Computed values

## wurtzite AlN (P63mc), Cr on Al's site, charge -1, 4 unpaired electrons
DFT (r2SCAN) results
distance from Cr to N (the nearest N): 2.02 Å
stretching force constant between Cr and N (the nearest N): 8.8 eV/Å²
distance from Cr to N (the 2nd to 4th nearest N): 2.06 Å
stretching force constant between Cr and N (the 2nd to 4th nearest N): 5.0 eV/Å²

## unpassivated GaAs(110) surface, etch step *GaCl2 + Cl2(g) → *GaCl2-Cl + Cl (on 1 As), where Cl is shared with Ga (Cl2 splitting its Cl-Cl bond; once the site has reacted with 2 Cl2), simulation cell of 1.35 nm²
r2SCAN+rVV10 results
remark: the molecule first splits at other atoms; the saddle covers only a later part of the step
change in the cell's outward dipole (at the transition state, from the surface before the step): -0.11 e Å

## Si(100)-(2×1), with one NH2 and one H on each dimer, and every NH2 on the same side of the row, band of the N-C stretch of CH2 bonded to C and N (mixed with the N-C stretch of CH3 bonded to N; the higher in wavenumber of 2 such; 3 modes per cell) at the reacting site after the step N-H* + Hf(NEtMe)4 → N-Hf(NEtMe)3* + HNEtMe, 1.2 nm² cell
r2SCAN+rVV10 results
remark: the product may have lower forms
harmonic wavenumber of the band's lowest mode: 1166 cm-1
harmonic wavenumber of the band's highest mode: 1182 cm-1
harmonic wavenumber (as seen by a field normal to the surface): 1167 cm-1
harmonic wavenumber (as seen by a field parallel to the surface): 1173 cm-1

## trinickel silicide (Ni$_3$Si) (Pm$\bar{3}$m, #221), La diffusion by exchange with a vacancy, substitutional on the Ni site, paired with V_Ni
PBEsol on r2SCAN geometries results
remark: not checked against measurements; an upper bound; activation energies built on it missed their lab check
migration barrier (in all three dimensions): 2.57 eV
top of the highest hop in which the guest moves (above the lowest guest-vacancy pair): 2.37 eV

## Mg$_3$CdTe$_4$ (P$\bar{4}$3m, #215), Te-site Bi, atomically ordered alloy
G0W0@r2SCAN + r2SCAN+rVV10 relaxation energies results
remark: spin-orbit coupling matters here, and is left out; a charge may not be stable; the host's gap may be too narrow; not converged with the cell's size; not checked against measurements
transition level above valence band (+3/+2): 0.40 eV

## bare rutile SnO2(110), ordered monolayer of the phosphonic acid C12H11O3P (R-PO(OH)2 → RPO3H* + H*, R = biphenyl-4-yl, H* on a surface anion)
optB88-vdW on rev-vdW-DF2 geometries results
remark: not checked against measurements; sensitive to the slab's thickness; a small difference, which magnifies errors; at one density or more, not every molecule is bonded to the surface; at one density or more, protons moved, so the layer isn't quite the equation's product; at one density or more, a proton has passed between the heads, so the equation gives their average form
reaction energy per added molecule (on going from 3.11 to 4.66 per nm², negative if favourable): -2.2 eV

## cuprite (copper(I) oxide), H interstitial complexed with Cu-site Zn, global-minimum configuration found for each charge state
hybrid DFT (HSE06) results
remark: the supercell may bias an open shell's anisotropy; not checked against measurements
change in formation energy at a hydrostatic volume change of -1.5% (charge +1, Fermi level at the valence band top): 55 meV
change in formation energy at a hydrostatic volume change of +1.5% (charge +1, Fermi level at the valence band top): -55 meV
change in formation energy at -2% biaxial strain in the (001) plane in the most favourable orientation (charge +1, Fermi level at the valence band top): 14 meV
change in formation energy at +2% biaxial strain in the (001) plane in the most favourable orientation (charge +1, Fermi level at the valence band top): 41 meV
change in formation energy at -1% strain under uniaxial stress along [110] in the most favourable orientation (charge +1, Fermi level at the valence band top): 6 meV
change in formation energy at +1% strain under uniaxial stress along [110] in the most favourable orientation (charge +1, Fermi level at the valence band top): 5 meV

## pristine Ir(111), ordered monolayer of the carboxylic acid C12H22O2 (R-COOH → RCOO* + ½ H2, R = undec-10-enyl), coverage 5.24 molecules nm⁻², 1 per surface cell
optB88-vdW on rev-vdW-DF2 geometries results
remark: this kind of calculation missed its lab check; such changes were mostly too negative; noisy by about 0.05 eV
change in work function on coating: -1.84 eV

## α-cristobalite SiO2(101) with 4.9 single silanols per nm², reaction O-H* + VCl4 → O-VCl3* + HCl (first ligand exchange), 1.63 nm² cell
rev-vdW-DF2//r2SCAN+rVV10 results
remark: not checked against measurements
adsorption energy before reaction (negative if bound): -0.51 eV
reaction energy (from the separated reactants to the separated products): 0.05 eV
reaction energy (from the separated reactants to the separated products, at the best site found): -0.10 eV
reaction energy (from the separated reactants to the adsorbed products, before desorption): -0.25 eV
desorption energy of the gaseous product: 0.30 eV

## zinc blende BeO doped with 8.33% Mg on the cation sites, fully relaxed, single Be$_{44}$Mg$_4$O$_{48}$ SQS
HSE06 on r2SCAN+rVV10 geometries results
remark: not checked against measurements
energy relative to the wurtzite phase: 23.9 meV per formula unit

## interstitial F in amorphous In-Ga-Zn-O with an In:Ga:Zn atomic ratio of 1:3:6, mean over 3 sites with 3 Zn around the defect's anion
hybrid DFT (HSE06) results
remark: a learned potential made the glass; not checked against measurements; a lower hop is often missed; one hop doesn't show how mobile it is
lowest single-hop barrier (charge -1, F moves to another place): 1.14 eV

## oxygen vacancy near the Al$_2$SiO$_5$/GaN(0001) interface, amorphous Al$_2$SiO$_5$ on GaN(0001) (Ga face), interface no. 1, 0.8 Å from the interface into the Al$_2$SiO$_5$
TASK results
remark: one site in one model; the same calculation in HSE06 missed its lab check
transition level above valence band of GaN (+1/0): 2.22 eV

## 4H-silicon carbide, Si-site Ga complexed with a C-on-Si antisite, 4H stacking, defect charge -1, Si site with 4×C at 1.89 to 1.90 Å plus Si site with 4×C at 1.88 to 1.89 Å
DFT (r2SCAN) results
Bader charge of C (one atom 1.0 Å from the defect's centre): -1.78 e
Bader charge of C (one atom 1.5 Å from the defect's centre): 0.09 e
Bader charge of C (one atom 2.2 Å from the defect's centre): -2.57 e
Bader charge of C (mean over 2 atoms 2.3 Å from the defect's centre): -2.04 e
Bader charge of Si (mean over 4 atoms 2.6 Å from the defect's centre): 2.75 e
Bader charge of C (mean over 2 atoms 3.1 Å from the defect's centre, the lower in value of 2 sorts there): -2.56 e

## gaseous Sc(NMe2)2(OH), name: bis(dimethylamido)(hydroxo)scandium
PBE0-D3(BJ)//ωB97X-D3(BJ) results
remark: not checked against measurements
vertical ionization energy: 7.32 eV
adiabatic ionization energy: 7.03 eV
adiabatic electron affinity: 0.30 eV
anion vertical detachment energy: 0.57 eV

## Mn interface diffusion at the Rh(111) ∥ β-Si$_3$N$_4$(0001) CSL interface, periodic interface cell with 25:3 surface cells, 30° between the lattices, Si$_3$N$_4$ strain 2% × 2%
DFT (r2SCAN) results
remark: this method missed its lab check; an idealized interface
segregation energy from its most stable site in bulk Rh (negative if bound): -0.41 eV

## amorphous ternary oxide containing indium and gallium in a mole ratio of 1 to 5, In atom (bonded to 6 O; 3.89 Å from the defect) at an O vacancy (charge 0; the missing O was bonded to 1 In and 2 Ga; nearest metals Ga at 1.5 Å, Ga at 1.7 Å, In at 2.2 Å, Ga at 3.5 Å and Ga at 3.6 Å)
DFT (r2SCAN) results
remark: such values missed their lab check, which had only other elements; a learned potential made the glass
quadrupole coupling C_Q of ¹¹⁵In: 252 MHz
field-gradient asymmetry η: 0.58

## surface reaction CH$_3$CH(CH$_3$)OH(ads) → CH$_3$CH(CH$_3$)O(ads) + H(ads) on Cp-covered Ru(0001) (1.9 Cp nm⁻²), in-plane cell area 1.59 nm²
rev-vdW-DF2 results
remark: this method missed its lab check on clean surfaces' barriers; the clean surface's cell may differ in width
energy of the transition state less that on the clean surface, both relative to the gas: 0.06 eV

## initially bare Co(0001), after adsorbing 4.8 H per nm², reaction H(g) → H(surface), 0.63 nm² cell
r2SCAN+rVV10 results
remark: this method missed its lab check
mean reaction energy (from zero up to this coverage): -2.96 eV

## amorphous ternary oxide containing indium and gallium in a mole ratio of 3 to 1, In atom (neighbours O at 2.09, 2.09, 2.18, 2.26, 2.28 and 2.32 Å; nearest metal Ga at 3.03 Å; 2.67 Å from the defect) at an O vacancy (charge +2; the missing O was bonded to 2 In and 2 Ga; nearest metals Ga at 2.0 Å, Ga at 2.1 Å, In at 2.6 Å, In at 2.7 Å and In at 3.6 Å)
DFT (r2SCAN) results
remark: not checked against measurements; a learned potential made the glass; without the cell's charged background, about 0.2 eV higher per unit of positive charge; with the core hole its sign may differ
initial-state In 1s binding-energy shift (relative to its element's mean in the defect-free film): 0.17 eV
initial-state In 1s binding-energy shift (relative to the same atom without the defect): 0.25 eV

## α-aluminum oxide, Al-site Zr complexed with Al-site Mg, charge +1, spin 1/2, about C1 symmetry, nucleus: Al with 6 O at 1.85 to 1.95 Å, 3.28 Å from the atom with the most spin
hybrid DFT (HSE06) results
net spin on the atom (in its Voronoi cell): -0.001 electrons
net s spin on the atom (in its PAW sphere): -0.001 electrons
net p spin on the atom (in its PAW sphere): -0.001 electrons

## gallium nitride (GaN), N-site F complexed with N-site As, charge +1, spin 1/2, about C1 symmetry, nucleus: Ga with 3 N at 1.92 to 1.94 Å, 2.9 Å from the atom with the most spin
hybrid DFT (HSE06) results
remark: this charge is never the stable one; the isotropic part lacks core polarization
isotropic ⁶⁹Ga hyperfine coupling a: 335 MHz
axial ⁶⁹Ga hyperfine coupling b (A∥ = a + 2b): 41.0 MHz

## monoclinic hafnia, Hf-site Ta complexed with Hf-site Lu, charge -1, spin 1/2, about C1 symmetry, nucleus: O with 1 Hf at 2.00 Å, 1 Ta at 2.02 Å and 1 Lu at 2.25 Å, 2.02 Å from the atom with the most spin
r2SCAN on HSE06 geometries results
remark: in a test radical the isotropic part was over 25% off the all-electron value
isotropic ¹⁷O hyperfine coupling a: 0.85 MHz
axial ¹⁷O hyperfine coupling b (A∥ = a + 2b): -3.28 MHz

## tetragonal (P42/nmc) HfO$_2$ co-doped with La on 3.12% and Y on 3.12% of the cation sites, with compensating vacancies on 1.56% of the O sites, fully relaxed, single Hf$_{30}$LaYO$_{63}$ SQS
DFT (r2SCAN) results
remark: not checked against measurements; the tetragonal cell is distorted, and is tetragonal only on average
shortest edge of the pseudocubic cell: 5.102 Å
middle edge of the pseudocubic cell: 5.105 Å
longest edge of the pseudocubic cell: 5.190 Å

## oxidation of the Si-Si bond of Si(OH)-Si by H$_2$O$_2$ with HCl in water, at a corner of a ten-atom silicon cage capped with H as on a (111) face (cluster model), extra explicit H2O: 3, etchant: 1 M and preassociated, oxidation: multistep
ωB97M-V/SMD//B3LYP-D4 results
remark: this method missed its lab check
electronic energy of the reactant complex relative to the separated reactants: -40.5 kJ/mol
electronic energy of the first transition state relative to the separated reactants (Si-O forms and H transfer): 43.0 kJ/mol
electronic energy of the intermediate relative to the separated reactants (adduct): 35.3 kJ/mol
electronic energy of the second transition state relative to the separated reactants (Si-O forms, Si-Si breaks, O-O breaks and H transfer): 56.3 kJ/mol
electronic energy of the product complex relative to the separated reactants: -551.6 kJ/mol

## one Y adatom on free-standing monolayer 1H-MoS$_2$ with one Mo replaced by Nb, adsorption configuration, supercell of 81 atoms excluding the adatom
HSE06+rVV10 on r2SCAN+rVV10 geometries results
highest filled level relative to the vacuum (on the atom's side): -4.13 eV
lowest empty level relative to the vacuum (on the atom's side): -3.70 eV

## metathesis reaction Mo(CH$_2$CHCH$_2$)$_4$ + Si$_2$H$_6$ → MoH(CH$_2$CHCH$_2$)$_3$ + CH$_2$CHCH$_2$SiH$_2$SiH$_3$ in the gas phase
ωB97X-D3(BJ) results
reaction entropy at 298 K and 1 bar: 78.4 J/(mol K)
zero-point contribution to the reaction enthalpy: -11.1 kJ/mol

## surface reaction MoCl$_4$* + SiH$_3$* ⟶ MoCl$_3$* + SiH$_3$Cl* on the Si-terminated Mo$_5$Si$_3$(110) slab
optB88-vdW//rev-vdW-DF2 results
remark: the same calculation in rev-vdW-DF2 missed its lab check; a bond is so stretched that an adsorbate may be little more than its pieces; the barrier may be far too high, as the path may not begin at the reactant's lowest pose; the path may not begin at the reactant's pose
activation barrier from the separately adsorbed reactants: 1.35 eV

## tetragonal (P42/nmc) HfO$_2$ co-doped with Y on 12.5% and Ge on 6.25% of the cation sites, with compensating vacancies on 3.12% of the O sites, fully relaxed, single Hf$_{26}$Y$_4$Ge$_2$O$_{62}$ SQS
DFT-PBEsol results
remark: not checked against measurements; the tetragonal cell is distorted, and is tetragonal only on average
mean optical permittivity: 4.98

## CuAu-I ordered InGaAs$_2$, Ga-site Zn complexed with As-site Te, In and Ga in alternate (001) planes (the real alloy is mostly random), charge 0, atom: Te with 1 Ga at 2.69 Å, 1 Zn at 2.74 Å and 2 In at 2.82 to 2.83 Å, part of the defect
HSE06 ΔSCF on r2SCAN geometries results
remark: such values missed their lab check, which had only other elements; one k-point can split like atoms by about 0.3 eV
core-level Te 3d binding-energy shift (relative to Te on As's site at charge +1): -0.40 eV

## missing nitrogen atom near the interface of Al$_{0.5}$Ga$_{0.5}$N coherently grown on GaN(0001), in GaN, 4.2 Å from interface 1 (GaN (0001), Ga face, against Al$_{0.5}$Ga$_{0.5}$N), 4 Ga neighbours
TASK results
remark: one site in one model; a metastable level in HSE06; the same calculation in HSE06 missed its lab check
transition level above valence band of GaN (+3/+2): 0.05 eV

## bare Cu(100) surface, one impact of a neutral 50 eV Ar atom, 0° incidence along the surface normal, b = 0.95 Å and b = 1.75 Å for two top-layer Cu atoms, T$_s$ = 0 K, when the projectile feels the largest force
PBEsol on r2SCAN geometries results
remark: not checked against measurements; one trajectory, not a mean
potential energy (relative to the slab at rest and the projectile far away): 18.97 eV

## orthorhombic antimony sulfide, Sb-site Be, Wyckoff position 4c, coordinated by 6 S at an average distance of 2.84 Å, most favourable growth conditions, Δμ_Be = -2.47 eV and Δμ_Sb = -0.8 eV relative to the elemental phases
r2SCAN+rVV10 with HSE06 band edges results
remark: not checked against measurements
formation energy with Fermi level at valence band top (charge +1): 0.54 eV
formation energy with Fermi level at valence band top (charge -1): 1.85 eV
formation energy with Fermi level in mid gap: 0.94 eV